DFT results

* CaCuSF (space group P4/nmm, no. 129), temperature: 300, bands: hse06, carriers: electrons, doping: 19: AMSET (r2SCAN's bands fitted to HSE06's, without spin-orbit coupling) mobility of electrons at 300 K by AMSET 61 cm²/(V s), mobility of electrons at 300 K by AMSET along the second-best axis 69 cm²/(V s), share of polar phonons in the pure crystal's scattering of electrons at 300 K 99 %, rate at which polar phonons scatter electrons in the pure crystal at 300 K 75.5 per ps, mobility with 10¹⁹ electrons per cm³ at 300 K by AMSET 84 cm²/(V s), conductivity with 10¹⁹ electrons per cm³ at 300 K by AMSET 134 S/cm
* Zn2Al2S5 (space group C2, no. 5), temperature: 300, bands: hse06, carriers: electrons, doping: 19: AMSET without the carriers' screening of phonons (r2SCAN's bands fitted to HSE06's, without spin-orbit coupling) mobility of electrons at 300 K by AMSET 108 cm²/(V s), mobility of electrons at 300 K by AMSET along the second-best axis 100 cm²/(V s), share of polar phonons in the pure crystal's scattering of electrons at 300 K 96 %, rate at which polar phonons scatter electrons in the pure crystal at 300 K 44.0 per ps, mobility with 10¹⁹ electrons per cm³ at 300 K by AMSET 58 cm²/(V s), conductivity with 10¹⁹ electrons per cm³ at 300 K by AMSET 92 S/cm
* AgCd2AlTe4 (space group I-42m, no. 121), temperature: 300, bands: hse06, carriers: electrons, doping: 19: AMSET (r2SCAN's bands fitted to HSE06's, without spin-orbit coupling) mobility of electrons at 300 K by AMSET 457 cm²/(V s), mobility of electrons at 300 K by AMSET along the second-best axis 449 cm²/(V s), share of polar phonons in the pure crystal's scattering of electrons at 300 K 97 %, rate at which polar phonons scatter electrons in the pure crystal at 300 K 28.4 per ps, mobility with 10¹⁹ electrons per cm³ at 300 K by AMSET 455 cm²/(V s), conductivity with 10¹⁹ electrons per cm³ at 300 K by AMSET 729 S/cm
* Bi3ScO6 (space group R-3, no. 148): AMSET without the carriers' screening of phonons (r2SCAN's bands fitted to HSE06's, with spin-orbit coupling) mobility of electrons at 300 K by AMSET 11 cm²/(V s), peak power factor with electrons at 300 K by AMSET 1.9 μW/(cm K²), Seebeck coefficient with 10¹⁹ electrons per cm³ at 300 K by AMSET -305 μV/K, peak figure of merit with electrons at 300 K for an assumed lattice 0.05, mobility of electrons at 300 K by AMSET along the second-best axis 13 cm²/(V s), rate at which polar phonons scatter electrons in the pure crystal at 300 K 100.6 per ps